Computed values

Compound  Space group  Case  Functional  Result
Co3AlNi2  P3m1, #156  -  r2SCAN+rVV10  density of states N(E) averaged over approximately EF ± 0.2 eV 0.784 states/eV per atom; spin polarization near EF -58.63 %; maximum local spin moment 1.959 Bohr magnetons
SrMgZnAl  F-43m, #216  under 1.5 GPa pressure  r2SCAN  softest optical mode frequency at q = 0 (negative if unstable) 106.9 cm^-1
SrAgO2  C2/m  +1.2% uniaxial strain along [001]  PET-MAD-S 1.6 (machine-learned potential)  average volume per atom 15.5 Å³ per atom
Ti3IrGa5  P-62m, #189  -  LDA  E_f -0.55 eV atom⁻¹
2H-WSe2  -  biaxial ε∥ = +3%, (0001) plane  r2SCAN+rVV10  strain component in the direction normal to (0001) -1.316 %
RbCd4P2As  R-3m, #166  biaxial ε∥ = +1.5%, (0001) plane  r2SCANh  calculated Eg 0.63 eV
red ZnP2  -  biaxial ε∥ = +2%, (001) plane  r2SCAN  strain component in the direction normal to (001) -1.431 %
BaScPd2Ga2  P-3m1  on the lattice of BaYPd2Ga2  optB88-vdW  density of states N(E) averaged over approximately EF ± 0.2 eV 0.832 states/eV per atom